AgGaTe2 (I-42d), Na substituting for Ag, 1 in 8 by r2SCANh → calculated widest DOS gap near the Fermi level EF 1.390 eV, calculated energy gap between occupied and unoccupied states 1.390 eV [experimental value: undoped AgGaTe2 (chalcopyrite, I-42d): band gap = 1.32 eV (direct)]
Li4Ba3Bi4 (C2/m) by DFT-r2SCAN → lattice parameter a 9.370 Å, unit-cell parameter b 16.82 Å, unit cell dimension c 5.111 Å
In5Bi2Te (Fmm2) by DFT-HSE06 → D(E) averaged from about 0.4 eV below to about 0.4 eV above EF 0.389 states/eV per atom
NaLaTi2O6 (R3, rhombohedral), point defect V_Ti[0] (site 2 of 2), cell size N_atoms = 40 by DFT-PBEsol → net spin magnetic moment per cell 4 μB, maximum atom-resolved spin moment 0.403 μB
LiTaRuSi (F-43m, cubic), (110) slab, 6.4 Å slab by DFT-r2SCAN → work function φ 3.57 eV
La2OS2 (Cmc21) by HISS+SOC → calculated E_gap 3.47 eV
RuAl2 (I4/mmm, tetragonal), point defect Ni_Al, site fraction 1/18 by DFT-r2SCAN (remark: doubtful) → energy of substitution 1.32 eV
cubic perovskite RbMgCl3, point defect Cu_Mg, site fraction 1/7 by DFT-HSE06 (remark: doubtful: it includes the strain energy of another functional's geometry) → energy of substitution 4.46 eV
Mo2PtC (P-3m1), S substituting for C, 1 in 9 by r2SCAN+SOC → D(E) averaged from about 0.4 eV below to about 0.4 eV above EF 0.718 states/eV per atom
AuInSn (F-43m, cubic), point defect Zn_In, site fraction 1/8 by PET-OMat-S (machine-learned potential) → energy of substitution 0.08 eV
Ba3Ta4O12 (Im-3m, cubic), point defect Sb_Ta, site fraction 1/8 by OFR2 → D(E) averaged from about 0.4 eV below to about 0.4 eV above EF 0.096 states/eV per atom
Au5Al (P-62m, hexagonal), (10-10) slab, 4.3 Å slab by DFT-r2SCAN (remark: doubtful: the k-mesh, or the interpolation on it, may be too coarse) → work function φ 4.94 eV
YLuCu4O8 (I-4, tetragonal) by DFT-r2SCAN → net spin moment 0.14 μ_B/atom
CaAg4ZnGa2 (R-3m, rhombohedral), (10-10) slab, 3.9 Å slab by DFT-HSE06 (remark: doubtful: it includes the strain energy of another functional's geometry) → E_surf 0.79 J/m^2
Rb2NaIrCl6 (P-3m1, trigonal) by PET-OMAD-S+D3(BJ) (machine-learned potential) → average volume per atom 25.4 Å³ per atom
MgAg6Bi (P-6m2), Au substituting for Ag (site 2 of 2), 1 in 18 by DFT-HSE06 → D(E) averaged from about 0.4 eV below to about 0.4 eV above EF 0.297 states/eV per atom